Compound; Space group; Method; Theoretical minimum direct energy gap less the fundamental gap with the dielectric-dependent range-separated hybrid DD-RSH-CAM [eV]
chalcopyrite In0.5Ga0.5P; No. 122; DD-RSH-CAM with spin-orbit coupling; 0.00